InB2N2Sb (Cm, #8) (at 9 gigapascals) was studied in PBEsol, where its longest Sb–X distance (X = first-shell neighbor) equals 2.243 Å and its volumetric change equals -17.22 %.
Within PBEsol, InGaPSb (Pmm2) (+1.2% biaxial strain in the (100) plane) is found to have a longest Sb–X distance (X = first-shell neighbor) of 2.773 Å and an εzz (z normal to the (100) plane) of -0.740 %.
In4GaAs3Sb2 (Cm, #8) ((010)-plane biaxial strain: -1.6%) was studied in PBEsol, where its longest Sb–X distance (X = first-shell neighbor) equals 2.792 Å and its εzz (z normal to the (010) plane) equals 1.241 %.
Within r²SCAN, InAl2Sb3 (P1) (+1.5% uniaxial strain along [001]) is found to have a longest Sb–X distance (X = first-shell neighbor) of 2.834 Å and an average transverse strain of -0.386 %.
In2AlAs2Sb (Imm2, #44) ((010)-plane biaxial strain: -1.2%) was studied in PBEsol, where its longest Sb–X distance (X = first-shell neighbor) equals 2.758 Å and its εzz (z normal to the (010) plane) equals 0.908 %.
Within PBE, CoNiSb6 (C2/m, #12) ((001)-plane biaxial strain: -2%) is found to have a longest Sb–X distance (X = first-shell neighbor) of 2.591 Å and an εzz (z normal to the (001) plane) of 1.494 %.
In4SbBi3 (Amm2) (-1.6% uniaxial strain along [010]) was studied in PBEsol, where its longest Sb–X distance (X = first-shell neighbor) equals 3.039 Å and its average transverse strain equals 0.715 %.
In2GaAlSb4 (Pm, #6) ((100)-plane biaxial strain: -0.8%) was studied in PBEsol, where its longest Sb–X distance (X = first-shell neighbor) equals 2.819 Å and its εzz (z normal to the (100) plane) equals 0.809 %.
BiSbSTe2 (Pm, #6) ((001)-plane biaxial strain: +0.75%) was studied in PBEsol, where its longest Sb–X distance (X = first-shell neighbor) equals 2.744 Å and its εzz (z normal to the (001) plane) equals -0.941 %.
Al3AsSb2 (Imm2) (-3% biaxial strain in the (001) plane) was studied in PBE, where its longest Sb–X distance (X = first-shell neighbor) equals 2.665 Å and its εzz (z normal to the (001) plane) equals 2.784 %.
Within PBE+D3(BJ), Sb2Se3 (antimony(III) selenide) (Pnma, #62) ((100)-plane biaxial strain: +1.5%) is found to have a longest Sb–X distance (X = first-shell neighbor) of 3.162 Å and an εzz (z normal to the (100) plane) of -1.281 %.
Within PBEsol, In6AlAs5Sb2 (Cm, #8) (under uniaxial strain of -0.5% in the [010] direction) is found to have a longest Sb–X distance (X = first-shell neighbor) of 2.808 Å and an average transverse strain of 0.140 %.